Formula & Space group & Case & Method & Remark & Result \\
\hline
In-Ga-Zn oxide (amorphous, 1:3:2 metal atomic ratio) & - & O atom (neighbours Ga at 1.82 Å (which has 4 O), Ga at 1.83 Å (4 O), Zn at 2.11 Å (4 O)), defect-free, quenched sample 2 & HSE06 ΔSCF on r2SCAN geometries & not checked against measurements; a learned potential made the glass & O 1s BE shift vs. mean O BE of the defect-free film -0.02 eV \\
In-Ga-Zn oxide (amorphous, 5:1:6 metal atomic ratio) & - & O atom (of a hydroxyl; neighbours Zn at 2.04 Å (which has 5 O), Zn at 2.09 Å (4 O), In at 2.22 Å (6 O); H at 1.011 Å; 1.01 Å from the defect) at an O vacancy holding two H (charge +2; as one H on metal and a hydroxyl; the missing O was bonded to 2 In and 1 Ga; nearest metals Ga at 1.7 Å, In at 2.1 Å, Zn at 3.2 Å, In at 3.3 Å and Zn at 3.4 Å) & LAK ΔSCF on r2SCAN geometries & a learned potential made the glass; without the cell's charged background, about 0.2 eV higher per unit of positive charge & O 1s BE shift vs. mean O BE of the defect-free film 1.58 eV \\
clean surface of InGaZnO4 in the amorphous phase & - & O atom (bonded to H and C, and to Zn of the surface; donating an H bond to O) of intact adsorbed iPrOH, coverage 0.86 per nm² & HSE06 ΔSCF on r2SCAN+rVV10 geometries & not checked against measurements; one small patch, and a learned potential made the glass & core-level O 1s binding-energy shift (relative to O bonded to H and C in gaseous iPrOH) 0.25 eV \\
1 ML H(fcc)/Ru(0001) & - & O atom (bonded to O, and to 2 Ru of the surface) of intact adsorbed O2, coverage 0.99 per nm² & RPBE ΔSCF on r2SCAN+rVV10 geometries & not checked against measurements; at best metastable, as a reacted form is lower; a bond of the surface opens & work-function-corrected O 1s binding energy shift vs. O with 2 bonded H neighbours in H2O vapour (Φ of the adsorbate-free surface added) -3.66 eV \\
orthorhombic Hf0.5Zr0.5O2(100) on amorphous SiO2 & - & O atom (bonded to 2 Zr at 2.01 to 2.20 Å and 1 Hf at 2.11 Å; 3.0 Å from the defect's centre; 1.8 Å into the orthorhombic Hf0.5Zr0.5O2 from the interface) at an O vacancy (charge -1; spin moment 1 μB; 0.3 Å into the orthorhombic Hf0.5Zr0.5O2 from the interface) in a stack & r2SCAN ΔSCF on HSE06 geometries & atoms' shifts narrowly missed their lab check; one small model of the interface; the alloy is an ordered stand-in; the mean of any spin-split line & core-level O 1s binding-energy shift (relative to the mean line inside the orthorhombic Hf0.5Zr0.5O2 without the defect) -0.30 eV \\
bare α-Al2O3(0001) & - & O atom (in C3H5O2; bonded to C, and to Al of the surface) of reacted EtCOOH (split into C3H5O2 (on Al) and H (on O)), coverage 0.73 per nm² & PBEsol ΔSCF on r2SCAN+rVV10 geometries & not checked against measurements; other products may be lower & core-level O 1s binding-energy shift (relative to O bonded to C in gaseous EtCOOH) -0.59 eV \\
a-Al2O3/a-InGa3Zn2O8 stack & - & O atom (bonded to 4 Al at 1.87 to 2.25 Å; 2.5 Å into the amorphous Al2O3 from the interface) in a stack & HSE06 ΔSCF & atoms' shifts narrowly missed their lab check; one small model of the interface; includes this model's interface dipole & O 1s CLS vs. mean BE inside a-InGa3Zn2O8 1.12 eV \\
Al2SiO5 on GaN(0001) & - & O atom (bonded to 4 Al at 1.89 to 2.01 Å; 4.7 Å into the amorphous Al2SiO5 from the interface at the N face (000-1) of GaN) in a stack & r2SCAN ΔSCF on HSE06 geometries & atoms' shifts narrowly missed their lab check; one small model of the interface & O 1s CLS vs. mean BE inside a-Al2SiO5 1.40 eV \\
TiN(001)/a-HfO2/a-SiO2/TiN(001) with 1.7 nm⁻² of excess O & - & O atom (bonded to 1 H at 0.99 Å, 1 Si at 1.67 Å and 1 Ti at 2.19 Å; bonded to the added H; 2.1 Å into the amorphous SiO2 from the electrode's outer plane) at interstitial H (2.3 Å into the amorphous SiO2 from the electrode's outer plane) in a stack & LAK ΔSCF on r2SCAN geometries & atoms' shifts narrowly missed their lab check; one small model of the interface & XPS binding-energy shift of O 1s from the same atom's defect-free value 2.74 eV \\
bixbyite In2O3 & Ia-3 & F_O-Zn_In associate, charge 0, on the In site with 6 O at 2.13 to 2.23 Å, atom: O with 1 Zn at 2.04 Å and 3 In at 2.16 to 2.20 Å, 2.0 Å from the defect & PBEsol ΔSCF on r2SCAN geometries & such values missed their lab check & O 1s core-level shift (CLS) referenced to the ideal bulk crystal -0.26 eV \\
SiO2/Si(001) stack (structure 3) & - & O atom (bonded to 2 Si at 1.60 to 1.64 Å with an angle of 149°; 3.0 Å from the defect's centre; 4.2 Å into the amorphous SiO2 from the interface) at interstitial H (charge -1; 4.5 Å into the amorphous SiO2 from the interface) in a stack & PBEsol ΔSCF on HSE06 geometries & atoms' shifts narrowly missed their lab check; one small model of the interface & XPS binding-energy shift of O 1s from the same atom's defect-free value -0.82 eV; O 1s chemical shift due to initial-state effects, relative to the same atom in the defect-free system -0.73 eV; core-hole screening contribution to the O 1s shift with respect to the same atom in the absence of the defect -0.09 eV \\
amorphous In-Ga-Zn oxide (In:Ga:Zn = 4:2:3) & - & O atom (neighbours Ga at 1.87 Å (which has 4 O), In at 2.13 Å (4 O), In at 2.28 Å (6 O), In at 2.40 Å (6 O); H at 2.15 Å; 2.15 Å from the defect) at an O vacancy holding one H (charge -1; as H on metal; the missing O was bonded to 2 In and 2 Ga; nearest metals In at 1.5 Å, Zn at 1.7 Å, In at 2.3 Å, Ga at 2.8 Å and Ga at 3.7 Å) & HSE06 ΔSCF on r2SCAN geometries & not checked against measurements; a learned potential made the glass; metals trap two of the electrons, and in HSE06 such forms are almost never as stable as charge +1; without the cell's charged background, about 0.2 eV higher per unit of positive charge & O 1s BE shift vs. mean O BE of the defect-free film -0.19 eV \\